Q: What does r²SCAN give for an O atom (bonded to 1 Ga and 2 Zn; 3.62 Å from the defect) at an O vacancy holding two H (charge +2; as one H on metal and a hydroxyl; the missing O was bonded to 2 In and 2 Zn; nearest metals In at 1.9 Å, In at 2.1 Å, Zn at 2.4 Å, Zn at 3.1 Å and Ga at 3.6 Å) in a-InGaZnO$_4$ at a low density of 5.53 g/cm³ (remark: not checked against measurements; a learned potential made the glass; without the cell's charged background, about 0.2 eV higher per unit of positive charge; with the core hole its sign may differ)?
A: The initial-state O 1s binding-energy shift (relative to its element's mean in the defect-free film) is 0.84 eV and the initial-state O 1s binding-energy shift (relative to the same atom without the defect) is -0.01 eV.